Calculated properties

MoWO₆ (R3m, No. 160), +2% uniaxial strain along [0001], other dimensions held by DFT-PBEsol => strain energy per atom 3.533 meV/atom, uniaxial tensile stress (negative in compression) 3.950 GPa
Cr₅W₃ (P4/mmm, No. 123) by LAK => N(E) within ~0.2 eV of E_F 0.528 states/eV per atom
rutile hafnium dioxide (P4₂/mnm, No. 136), -1% biaxial strain in the (001) plane by HSEsol => computed smallest direct gap 5.561 eV [observed: unstrained HfO2 (phase not stated): smallest direct gap 5.9 eV]
Pt₂P₃N (P2₁, No. 4), -4.5% uniaxial strain along [010] by DFT (r2SCAN) => longest Pt bond length in the first coordination shell 2.434 Å, average transverse strain 1.046 %